{"formula": "Cd2Ni2OF6", "sg": "Fd-3m", "xc": "r2SCAN", "largest spin moment on one atom [μB]": 1.750}
{"formula": "MnZnTe2", "sg": "P-4m2", "xc": "r2SCAN", "largest spin moment on one atom [μB]": 4.224}